TaPt2 in Fd-3m; MACE-MPA-0 (machine-learned potential); minimum optical phonon frequency ω_min at the Γ point (imaginary modes negative): -69.22 cm⁻¹
In₂AuPd₆ in #12; PET-OMat-S (machine-learned potential); minimum optical phonon frequency ω_min at the Γ point (imaginary modes negative): 46.95 cm⁻¹
ScGaAl2O6 in P-3m1, on the lattice of ScInAl2O6; GGA-PBEsol; minimum optical phonon frequency ω_min at the Γ point (imaginary modes negative): 105.0 cm⁻¹; average high-frequency dielectric constant: 4.104; orientationally averaged refractive index in the long-wavelength limit: 2.026; birefringence (n_e − n_o): -0.093
Ga₃Pd₂ in #194; GGA-PBEsol; minimum optical phonon frequency ω_min at the Γ point (imaginary modes negative): 66.73 cm⁻¹